DFT results

monoclinic chromium thiophosphate (C2/m), at T = 600 K by r²SCAN+rVV10 → ω at 50% κ<sub>ph</sub> accumulation (100 nm grains) 62 cm⁻¹, ω at 90% κ<sub>ph</sub> accumulation (100 nm grains) 185 cm⁻¹